Computed values

Nb3Se4 (space group C2/m); DFT (r2SCAN); log moment slope with log volume: 1.59; hydrostatic bulk modulus: 90.5 GPa